Simulation summary

When BaAg2AsTe4 [I222] is calculated with r2SCAN+rVV10, the volume-normalised absorption cross-section of a small spherical particle in water over 400–700 nm is 12 μm²/μm³ and the volume-normalised absorption cross-section of a small spherical particle in water over 700–1350 nm is 4.2 μm²/μm³.

We ran r2SCAN meta-GGA on the Nb-Pt-Zn compound NbPt9Zn2 [P4/mmm] and found that its volume-normalised absorption cross-section of a small spherical particle in water over 400–700 nm is 9.3 μm²/μm³ and its volume-normalised absorption cross-section of a small spherical particle in water over 700–1350 nm is 3.2 μm²/μm³.

We ran r2SCAN+rVV10 on YCu2Sb2O4Se2 [I4/mmm] and found that its volume-normalised absorption cross-section of a small spherical particle in water over 400–700 nm is 8.3 μm²/μm³ and its volume-normalised absorption cross-section of a small spherical particle in water over 700–1350 nm is 9.3 μm²/μm³.

When DyPdSb [P63mc] is calculated with r2SCAN meta-GGA, the volume-normalised absorption cross-section of a small spherical particle in water over 400–700 nm is 9.1 μm²/μm³ and the volume-normalised absorption cross-section of a small spherical particle in water over 700–1350 nm is 3.0 μm²/μm³.

We ran r2SCAN meta-GGA on the Y-Mg-Zn compound Y2MgZn [P4/mmm] and found that its volume-normalised absorption cross-section of a small spherical particle in water over 400–700 nm is 20 μm²/μm³ and its volume-normalised absorption cross-section of a small spherical particle in water over 700–1350 nm is 6.2 μm²/μm³.

We ran r2SCAN meta-GGA on the Ba-Ag-In compound Ba3Ag2In [Cmmm] and found that its volume-normalised absorption cross-section of a small spherical particle in water over 400–700 nm is 27 μm²/μm³ and its volume-normalised absorption cross-section of a small spherical particle in water over 700–1350 nm is 11 μm²/μm³.

We ran r2SCAN meta-GGA on the Pd-Pt-Bi compound Pd6PtBi [P4/mmm] and found that its volume-normalised absorption cross-section of a small spherical particle in water over 400–700 nm is 15 μm²/μm³ and its volume-normalised absorption cross-section of a small spherical particle in water over 700–1350 nm is 4.0 μm²/μm³.

We ran r2SCAN meta-GGA on LaYRu2Si4 (lanthanum yttrium ruthenium silicide) [Pm] and found that its volume-normalised absorption cross-section of a small spherical particle in water over 400–700 nm is 13 μm²/μm³ and its volume-normalised absorption cross-section of a small spherical particle in water over 700–1350 nm is 7.0 μm²/μm³.

We ran r2SCAN+rVV10 on HfNb2Te2 [I4/mmm] and found that its volume-normalised absorption cross-section of a small spherical particle in water over 400–700 nm is 12 μm²/μm³ and its volume-normalised absorption cross-section of a small spherical particle in water over 700–1350 nm is 7.3 μm²/μm³.

We ran r2SCAN meta-GGA on the Ba-Au-In-Al compound Ba2Au6InAl [C2/m] and found that its volume-normalised absorption cross-section of a small spherical particle in water over 400–700 nm is 28 μm²/μm³ and its volume-normalised absorption cross-section of a small spherical particle in water over 700–1350 nm is 5.3 μm²/μm³.

We ran r2SCAN meta-GGA on the Sc-Hf-Pt compound Sc3HfPt2 [Pmc21] and found that its volume-normalised absorption cross-section of a small spherical particle in water over 400–700 nm is 17 μm²/μm³ and its volume-normalised absorption cross-section of a small spherical particle in water over 700–1350 nm is 6.1 μm²/μm³.

We ran r2SCAN meta-GGA on K2PaTe3O12 [R-3m] and found that its volume-normalised absorption cross-section of a small spherical particle in water over 400–700 nm is 3.2 μm²/μm³ and its volume-normalised absorption cross-section of a small spherical particle in water over 700–1350 nm is 8.2 μm²/μm³.